Calculated properties

When the reaction Si-H* + MoO2Br2 → Si-Br* + MoHO2Br on Si(100)-(2×1), with one H on each dimer atom (1.18 nm² cell) is calculated with r2SCAN+rVV10 (remark: this method missed its lab check on barriers), the activation energy Ea referenced to the adsorbed state is 1.03 eV and the ETS − E(separated reactants) is 0.57 eV.
When the etch step (*O)3Si(OH) + HF(g) + NH3(g) → (*O)3SiF + H2O(g) + NH3(g) (HF replacing OH, with NH3 as the proton's relay) on amorphous SiO₂ (4.1 OH/nm²) (Si site with initial Si–O bond lengths of 1.59, 1.61, 1.64 and 1.65 Å, cell area 1.45 nm²) is calculated with RPBE//r2SCAN+rVV10 (remark: r2SCAN+rVV10 missed its lab check on barriers; one patch of a glass that a learned potential made; one site of one small amorphous model; the saddle covers only part of the step; the surface is metastable, as it has a lower form), the activation energy Ea, referenced to the adsorbed state is 1.24 eV, the transition-state energy vs. reactants at infinite separation is 0.03 eV, the reverse activation energy from the adsorbed products is 0.83 eV and the Ea,overall (largest rise from any state to a later one, incl. desorption) is 1.24 eV.
When the reaction N-H* + HfCl4 → N-HfCl3* + HCl on β-Si3N4(0001) with 6.0 Si-H and 6.0 NH per nm² (1.50 nm² cell) is calculated with HSE06-D3(BJ)//r2SCAN+rVV10 (remark: r2SCAN+rVV10 missed its lab check on barriers; a lower path may exist), the activation energy Ea referenced to the adsorbed state is 2.12 eV and the ETS − E(separated reactants) is 1.23 eV.
We ran RPBE//r2SCAN+rVV10 on the reaction Hf(NEtMe)4 → Hf(NEtMe)3* + NEtMe* (Hf(NEtMe)4 = tetrakis(ethylmethylamido)hafnium) on W(110)-(2×1)-O (0.5 ML, threefold hollow sites) (surface cell area 1.13 nm²) (remark: r2SCAN+rVV10 missed its lab check on barriers; crowded by its periodic images) and found that its activation energy Ea referenced to the adsorbed state is 0.17 eV and its ETS − E(separated reactants) is 1.68 eV.
When the reaction Si-H* + SiMe3(NMe2) → Si-SiMe3* + HNMe2 (SiMe3(NMe2) = (dimethylamino)trimethylsilane) on dimerized (100) face of Si₀.₅Ge₀.₅ (2×1 reconstruction, every dimer atom singly H-terminated) (surface cell area 1.22 nm²) is calculated with ωB97M-V//r2SCAN+rVV10 (remark: r2SCAN+rVV10 missed its lab check on barriers; one random arrangement of the alloy), the activation energy Ea referenced to the adsorbed state is 1.28 eV and the ETS − E(separated reactants) is 0.75 eV.
When the reaction HfCl4 → HfCl3* + Cl* (dissociative adsorption) on clean InAs(110) (1.57 nm² supercell) is calculated with rev-vdW-DF2//r2SCAN+rVV10 (remark: r2SCAN+rVV10 missed its lab check on barriers), the Ea (relative to the adsorbed state) is 0.52 eV, the saddle-point energy relative to the separated reactants is -0.45 eV, the energy barrier of the reverse step is 0.11 eV and the maximum uphill energy along the reaction pathway, from any state to any later one is 0.52 eV.
We ran HSE06-D3(BJ)//r2SCAN+rVV10 on the reaction SiH2Cl2(g) → SiHCl2* + H* (dissociative adsorption) at the two atoms of one dimer (bare Si and bare Si) on clean 2×1-reconstructed Si(001) surface with one Sb impurity just beneath the reaction site (2.36 nm² supercell) (remark: r2SCAN+rVV10 missed its lab check on barriers; its electronic state is in doubt) and found that its Ea (relative to the adsorbed state) is 0.26 eV, its saddle-point energy relative to the separated reactants is -0.31 eV, its energy barrier of the reverse step is 2.02 eV and its maximum uphill energy along the reaction pathway, from any state to any later one is 0.26 eV.
When the reaction Hf(NMe2)4 → Hf(NMe2)3* + NMe2* (Hf(NMe2)4 = tetrakis(dimethylamido)hafnium) on OH-terminated amorphous Ta₂O₅ (4.7 OH nm⁻²) (surface cell area 1.27 nm²) is calculated with rev-vdW-DF2//r2SCAN+rVV10 (remark: r2SCAN+rVV10 missed its lab check on barriers; crowded by its periodic images; one patch of a glass that a learned potential made; the slab has a lower form), the activation energy Ea referenced to the adsorbed state is 0.18 eV and the ETS − E(separated reactants) is -1.65 eV.
When the reaction O-H* + O-Hf(NEt2)3* → (O)2Hf(NEt2)2* + HNEt2 (later ligand exchange; following O-H* + Hf(NEt2)4 → O-Hf(NEt2)3* + HNEt2; the grafted Hf is bonded to two O of the surface) on hydroxylated monoclinic HfO2(-111), with 2.3 terminal OH and 2.3 bridging OH per nm² (1.31 nm² cell) is calculated with rev-vdW-DF2//r2SCAN+rVV10 (remark: r2SCAN+rVV10 missed its lab check on barriers; a higher saddle may lie on the way), the Ea is 0.59 eV, the reverse activation energy from the adsorbed products is 0.44 eV and the Ea,overall incl. desorption (largest energy increase from any state to a later one) is 0.96 eV.
When the etch step (*Ge)SiHF2 + H2O(g) → *GeH + SiHF2(OH)(g) (H2O breaking the last Si-Ge back bond) on hydrogen-terminated germanium (111) with one Ge-H bond per top-layer atom (cell area 1.25 nm²) is calculated with HSE06-D3(BJ)//r2SCAN+rVV10 with a CCSD(T) cluster correction (remark: r2SCAN+rVV10 missed its lab check on barriers), the forward barrier from the adsorbed state is 1.24 eV, the relative TS energy (separated reactants = 0) is 1.06 eV, the reverse activation energy relative to the adsorbed products is 2.14 eV and the effective activation energy Ea,eff (largest rise from any state to any subsequent state, desorption included) is 1.24 eV.
When the reaction Pt(MeCp)Me3 → Pt(MeCp)Me2* + Me* (dissociative adsorption) on Ru(0001) with O adatoms occupying one in four hcp hollows in a (2×2) array (1.01 nm² supercell) is calculated with rev-vdW-DF2//r2SCAN+rVV10 (remark: r2SCAN+rVV10 missed its lab check on barriers; a higher saddle may lie on the way), the Ea (relative to the adsorbed state) is 0.61 eV, the saddle-point energy relative to the separated reactants is -0.40 eV, the energy barrier of the reverse step is 0.47 eV and the maximum uphill energy along the reaction pathway, from any state to any later one is 0.61 eV.
We ran RPBE//r2SCAN+rVV10 on the reaction Cl* + H* → HCl(g) (recombinative desorption) at the two atoms of one dimer (Si-Cl and Si-H) on otherwise clean Si(001)-2×1, with one C atom just under the site (2.36 nm² cell) (remark: r2SCAN+rVV10 missed its lab check on barriers; no saddle was found) and found that its Ea is 2.47 eV.